DFT results

At the r²SCAN ΔSCF on r²SCAN+rVV10 geometries level, a surface O atom (bonded to H and 2 La, and to Zr of the adsorbate; donating an H bond to O; 0.1 Å below the adsorbate-free surface's top heavy atom) beside the adsorbed product of the step O-H* + O-Zr(C5H5)(NMe2)2* → (O)2Zr(C5H5)(NMe2)* + HNMe2 (earlier: ZrCp(NMe2)3 binds at O-H and loses NMe2 as HNMe2) on hydroxylated h-La2O3(0001) with 10.0 OH nm⁻² (coverage 0.83 per nm²) (remark: its lab check passed, but had no case like this; one of several forms of this termination; the surface is metastable, as it has a lower form; the substrate's O line converged slowly; the product may have lower forms) shows an initial-state part of the O 1s shift (relative to the substrate's own line) of 1.37 eV.